{"formula": "La3(TeO6)(BO3)", "sg": "P63", "xc": "r2SCAN", "largest linear electro-optic coefficient [pm/V]": 0.76, "largest EO figure of merit n³r [pm/V]": 5.58, "maximum n³r/ε with ε along the applied field [pm/V]": 0.41}
{"formula": "Y4C7", "sg": "P21/c, no. 14", "xc": "r2SCAN + spin-orbit coupling", "remark": "The undoped crystal's own electrons and holes change the coefficient by 10 μV/K or more up to 10¹⁹ per cm³ at 900 K, and the second set's often at heavier doping and lower temperature too. Those values hang on the gap, and on giving electrons and holes the same relaxation time. r2SCAN usually makes a gap too narrow. HSE06 gives these bands a gap of 1.19 eV", "σ/τ (undoped, best-conducting axis, 600 K) [×10¹⁸ per Ω m s]": 0.0026, "σ/τ (undoped, best-conducting axis, 900 K) [×10¹⁸ per Ω m s]": 0.079, "undoped σ/τ along the second-best conducting axis at 600 K [×10¹⁸ per Ω m s]": 0.0020, "undoped σ/τ along the second-best conducting axis at 900 K [×10¹⁸ per Ω m s]": 0.050, "electrical conductivity divided by relaxation time (undoped, third-best conducting axis, 600 K) [×10¹⁸ per Ω m s]": 0.0016, "electrical conductivity divided by relaxation time (undoped, third-best conducting axis, 900 K) [×10¹⁸ per Ω m s]": 0.044}
{"formula": "PbSnTe2", "sg": "R-3m, no. 166", "case": "electron carriers", "xc": "HSE06 + spin-orbit coupling", "(S²σ/τ)_max at T = 300 K [×10¹⁰ W/(m K² s)]": 11, "(S²σ/τ)_max at T = 600 K [×10¹⁰ W/(m K² s)]": 47, "(S²σ/τ)_max at T = 900 K [×10¹⁰ W/(m K² s)]": 98}
{"formula": "Ag2FeF5", "sg": "Immm, no. 71", "xc": "r2SCAN+U", "formation energy [eV per atom]": -1.9}
{"formula": "AlSiP", "sg": "R3m, no. 160", "case": "electron carriers", "xc": "HSE06 + spin-orbit coupling", "thermopower S with 1e+18 carriers/cm³ at 600 K [μV/K]": -646, "thermopower S with 1e+19 carriers/cm³ at 600 K [μV/K]": -448, "thermopower S with 1e+20 carriers/cm³ at 600 K [μV/K]": -255, "thermopower S with 1e+21 carriers/cm³ at 600 K [μV/K]": -83}
{"formula": "tetragonal SiS2", "sg": "I-42d", "case": "electrons", "xc": "HSE06 + spin-orbit coupling", "thermopower S with 1e+18 carriers/cm³ at 900 K [μV/K]": -653, "thermopower S with 1e+19 carriers/cm³ at 900 K [μV/K]": -456, "thermopower S with 1e+20 carriers/cm³ at 900 K [μV/K]": -275, "thermopower S with 1e+21 carriers/cm³ at 900 K [μV/K]": -133}
{"formula": "Hg4SeS3", "sg": "Pmn21", "xc": "r2SCAN + spin-orbit coupling", "remark": "The undoped crystal's own electrons and holes change the coefficient by 10 μV/K or more up to 10¹⁹ per cm³ at 300 K, up to 10²⁰ at 600 K and up to 10²⁰ at 900 K, and the second set's often at heavier doping and lower temperature too. Those values, of which some even have their sign reversed, hang on the overlap, and on giving electrons and holes the same relaxation time. r2SCAN can close a real gap", "relaxation-time-normalized electrical conductivity of the undoped crystal at 300 K [×10¹⁸ per Ω m s]": 0.83, "relaxation-time-normalized electrical conductivity of the undoped crystal at 600 K [×10¹⁸ per Ω m s]": 2.0, "relaxation-time-normalized electrical conductivity of the undoped crystal at 900 K [×10¹⁸ per Ω m s]": 3.5}
{"formula": "Zn2SiO5", "sg": "Imm2", "xc": "r2SCAN", "elastic tensor component C44 [GPa]": 18.2, "elastic tensor component C55 [GPa]": 37.4, "elastic tensor component C66 [GPa]": 31.2}